{"formula": "amorphous InZnO_x (In/Zn = 5/1)", "case": "O atom (bonded to 3 In and 1 Zn; 2.93 Å from the defect) at interstitial H (charge -1; as H on metal; nearest metals In at 1.9 Å, In at 2.0 Å, Zn at 2.7 Å, In at 3.2 Å and In at 3.4 Å)", "xc": "r2SCAN meta-GGA", "remark": "such values missed their lab check; a learned potential made the glass; usually not the lowest form at this charge", "quadrupole coupling C_Q of ¹⁷O [MHz]": 3.70, "field-gradient asymmetry η": 0.35}
{"formula": "amorphous In-Zn oxide (In:Zn = 1:1)", "case": "O atom (bonded to 2 In and 2 Zn at 1.96 to 2.26 Å), defect-free, quenched sample 6", "xc": "HSE06 on r²SCAN geometries", "remark": "such values missed their lab check; a learned potential made the glass", "quadrupole coupling C_Q of ¹⁷O [MHz]": -1.54}
{"formula": "a-In–Ga–Zn–O with cation ratio In:Ga:Zn = 4:1:1", "case": "O atom (bonded to 3 In at 2.08 to 2.12 Å), defect-free quenched configuration #7", "xc": "r2SCAN meta-GGA", "remark": "such values missed their lab check; a learned potential made the glass", "quadrupole coupling C_Q of ¹⁷O [MHz]": 5.63, "field-gradient asymmetry η": 0.29}
{"formula": "a-In–Ga–Zn–O with cation ratio In:Ga:Zn = 1:4:1", "case": "O atom (bonded to 2 In and 1 Ga; 3.01 Å from the defect) at interstitial H (charge +1; as a hydroxyl; nearest metals Ga at 2.4 Å, Ga at 2.6 Å, In at 2.6 Å, Zn at 2.8 Å and In at 3.3 Å)", "xc": "LAK on r²SCAN geometries", "remark": "such values missed their lab check; a learned potential made the glass; includes a lasting rearrangement of the glass", "quadrupole coupling C_Q of ¹⁷O [MHz]": 5.44}